Simulation summary

TlAgZrTe₃ (P2₁/m) was studied in r2SCAN+rVV10, where its distance to the convex hull equals 0.0 meV per atom, its cohesive energy equals 3.84 eV/atom, its density equals 7.29 g/cc and its ΔEf with SOC equals -0.643 eV/atom.
LaUPu₂O₈ (Pmmm) was studied in r2SCAN, where its formation energy equals -3.64 eV/atom.
Within r2SCAN+rVV10, Ag₂MnSnSe₄ (Pmn2₁) is found to have a shear elastic modulus of 11.5 GPa, a tensile modulus of 31.9 GPa, a Poisson ratio of 0.39, a density of 5.52 g/cc, a bulk modulus B of 49.5 GPa and a Ranganathan–Ostoja-Starzewski anisotropy index of 0.48.
V₃Mo₃Al₂ (R32) was studied in r2SCAN, where its imaginary part of the dielectric constant due to interband transitions at 3 eV equals 24 and its imaginary part of the dielectric constant due to interband transitions at 5 eV equals 12.
Ca₂Ni₄Ga₃Ge (P4̄m2) was studied in r2SCAN, where its plasma energy ħω_p equals 4.25 eV, its r.m.s. Fermi speed equals 4.45 ×10⁵ m/s, its product of resistivity and mean free path equals 13.4 ×10⁻¹⁶ Ω m², its lowest Drude plasma frequency equals 3.25 eV, its Drude plasma energy (maximum over directions) equals 4.67 eV and its resistivity × MFP along the best axis equals 10.9 ×10⁻¹⁶ Ω m².
Within r2SCAN, CeZnAsN (R3̄m) is found to have an electron occupation of the 5d subshell per cerium atom of 1.8, a DOS-weighted average of E − E_VBM over occupied Ce 5d states of -2.99 eV, an electron occupation of the 4f subshell per cerium atom of 1.0, a DOS-weighted average of E − E_VBM over occupied Ce 4f states of -1.57 eV, an electron occupation of the 3d subshell per zinc atom of 10 and a DOS-weighted average of E − E_VBM over occupied Zn 3d states of -7.25 eV.
Within r2SCAN, Ca2Cu4SnAs3 (P-4m2) (remark: metallic, and in good metals electrons carry most of the heat) is found to have a K/μ of 2.56, a longitudinal wave velocity of 4.55 km s⁻¹, a speed of sound (transverse waves) of 2.30 km s⁻¹, a mean acoustic wave velocity of 2.58 km s⁻¹, a Debye temp. of 292 K and a minimum lattice contribution to the thermal conductivity of 0.73 W m-1 K-1.
Within r2SCAN, Nd₄Cu₂O₇ (C2/m) is found to have a ⟨q_Bader⟩(Nd) of 2.15 e, a ⟨q_Bader⟩(Cu) of 0.53 e and a ⟨q_Bader⟩(O) of -1.38 e.
Sr₂Fe(PO₄)₃ (C2/c) was studied in r2SCAN+U, where its elastic stiffness C46 equals 7.2 GPa.
Within r2SCAN, PrNi2Bi2 (P4/nmm) is found to have an electron occupation of the 6p subshell per bismuth atom of 3.5 and an occupied Bi 6p band center relative to the Fermi level of -3.65 eV.
type-II clathrate Na₃Si₁₇ was studied in r2SCAN, where its imaginary part of the dielectric constant due to interband transitions at 0.5 eV equals 49, its imaginary part of the dielectric constant due to interband transitions at 0.75 eV equals 18, its imaginary part of the dielectric constant due to interband transitions at 1 eV equals 6.1, its imaginary part of the dielectric constant due to interband transitions at 1.25 eV equals 3.7, its imaginary part of the dielectric constant due to interband transitions at 1.5 eV equals 2.2 and its imaginary part of the dielectric constant due to interband transitions at 2 eV equals 1.3.
Within HSE06, AgMn₂I₆ (P3̄1m) is found to have a calculated spin-resolved band gap (one channel) of 3.10 eV.